Simulation summary

orthorhombic HfTa2ZrNbC5 in Imm2, orthorhombic, (010)-oriented surface, 9.0 Å thick layer | r2SCAN | average DOS within approximately ±0.2 eV of the Fermi level: 0.237 states/eV per atom
rhombohedral Cs2ClBr in R-3m, rhombohedral, sulfur replacing bromine, 1 out of 7 | PBE | net spin magnetic moment per cell: 1 μB
orthorhombic ZrTi3S5O3 in Amm2, orthorhombic | PBE | atomic volume: 18.0 A^3/atom
orthorhombic Sn2SiGeO8 in Immm, orthorhombic | r2SCAN | atomic volume: 10.3 A^3/atom
InSb in Pmmn, (010) surface, 9.0 Å film | PBE | γ_surf: 0.29 J/m2
trigonal MgCd2ZnS4 in P3m1, trigonal | PBE | hole effective mass (harmonic mean over directions): 0.502 m₀
trigonal Hf2ZrSe3Te3 in P3m1, trigonal, chlorine replacing tellurium (site 1 of 3), x_Cl = 16.7% | rev-vdW-DF2 | average DOS within approximately ±0.4 eV of the Fermi level: 0.280 states/eV per atom
wurtzite ZnS, (10-10)-oriented surface, 9.8 Å thick layer | LDA (remark: doubtful: it includes the strain energy of another functional's geometry) | γ_surf: 0.67 J/m2